Computed values

Task: estimate the r²SCAN result for interstitial H in amorphous InGaZnO4 (cooled at 3 K/ps) (mean over sites) (remark: a learned potential made the glass; not checked against measurements; some of its traps are shallow in r2SCAN, and may ionise in a larger cell).
Answer: energy as a hydroxyl beside two trapped electrons less that as a hydride (charge -1) -0.24 eV

Task: estimate the HSE06 result for H at an interstitial site in amorphous In-Ga-Zn oxide (In:Ga:Zn = 1:3:6 at. ratio) (mean value over the sites) (remark: a learned potential made the glass; not checked against measurements; some of its traps are shallow in r2SCAN, and may ionise in a larger cell).
Answer: energy as a hydroxyl beside two trapped electrons less that as a hydride (charge -1) -0.28 eV